Computed values

Calculations on As18 Cs1 Sc21 Te6 (space group No. 162) with r2SCAN+rVV10 yield a net magnetization of 0.00 μ_B/atom.

With r2SCAN+rVV10, we obtain for Al9 Ba2 Ir9 (space group No. 129) a crystal density of 10.36 g/cm^3, an energy relative to competing phases of 11 meV per atom, a cohesive energy of 6.23 eV/atom and a Fermi-level density of states of 0.22 per eV per atom.

Calculations on the Ba1 Mn6 O12(100) surface (space group No. 12) with r2SCAN+U yield an adsorption energy for H2O bound to a cationic metal or metalloid centre of -1.13 eV, an adsorption energy for NH3 bound to a cationic metal or metalloid centre of -0.97 eV and a relative energy of adsorption ΔEad(H2O) − ΔEad(NH3) at a surface metal or metalloid ion of -0.16 eV.

Calculations on Cd1 H12 Mg3 Na4 (space group No. 14) with r2SCAN meta-GGA yield a net magnetization of 0.00 μ_B/atom.